At the DFT-PBE level, TaNb3N4 (Fmm2) (remark: doubtful: it includes the strain energy of another functional's geometry) shows a formation energy of -1.16 eV/atom.
At the DFT-PBEsol level, Cs2Pb2BrCl5 (I4/mmm) shows a formation energy of -1.53 eV/atom.